First-principles data

oxygen vacancy in amorphous In–Ga–Zn–O (In:Ga:Zn = 1:4:1), 174-atom supercell, sample 6, E_F at the CBM, referenced to ½O2 | DD-PBE0 (remark: a learned potential made the glass; not checked against measurements; the highest saddle's energy is only estimated) | ΔE_f(min) + ΔE_m(long-range) for charge state +2 6.03 eV
hydrogen interstitial defect in amorphous In-Ga-Zn oxide of metal composition In:Ga:Zn = 1:3:6, sample mean, E_F at the conduction-band edge, referenced to ½H2 | HSE06 (relaxed in HSE06) (remark: a learned potential made the glass; the activation energy is too high, to judge by measurements) | ΔE_f(min) + ΔE_m(long-range) for charge state +1 0.51 eV
interstitial H in amorphous In-Ga-Zn oxide (In:Ga:Zn = 2:3:1), mean over samples, Fermi level at the conduction band minimum, against ½H2 | DD-PBE0 (remark: a learned potential made the glass; the activation energy is too high, to judge by measurements) | ΔE_f(min) + ΔE_m(long-range) for charge state +1 0.82 eV
oxygen vacancy in amorphous In–Zn–O (In:Zn = 5:1), 174-atom supercell, sample 7, E_F at the CBM, referenced to ½O2 | DD-PBE0 (remark: a learned potential made the glass; not checked against measurements; the highest saddle's energy is only estimated; corrected for the glass's own relaxation) | ΔE_f(min) + ΔE_m(long-range) for charge state +2 2.27 eV
oxygen vacancy in amorphous In–Ga–O (In:Ga = 2:1), sample mean, E_F at the conduction-band edge, referenced to ½O2 | hybrid DFT (HSE06) (remark: a learned potential made the glass; not checked against measurements) | ΔE_f(min) + ΔE_m(long-range) for charge state +2 2.65 eV
an O vacancy in amorphous Ga-Zn oxide (Ga:Zn = 2:1), mean over samples, Fermi level at the conduction band minimum, against ½O2 | DFT (r2SCAN) (remark: a learned potential made the glass; not checked against measurements) | ΔE_f(min) + ΔE_m(long-range) for charge state +2 4.58 eV
hydrogen interstitial defect in amorphous In-Ga-Zn oxide of metal composition In:Ga:Zn = 5:1:3, sample mean, E_F at the conduction-band edge, referenced to ½H2 | hybrid DFT (HSE06) (remark: a learned potential made the glass; the activation energy is too high, to judge by measurements) | ΔE_f(min) + ΔE_m(long-range) for charge state +1 0.03 eV
hydrogen interstitial defect in amorphous In-Ga-Zn oxide of metal composition In:Ga:Zn = 1:3:2, 168-atom supercell, sample 2, E_F at the CBM, referenced to ½H2 | DD-PBE0 (remark: a learned potential made the glass; the activation energy is too high, to judge by measurements) | ΔE_f(min) + ΔE_m(long-range) for charge state +1 1.18 eV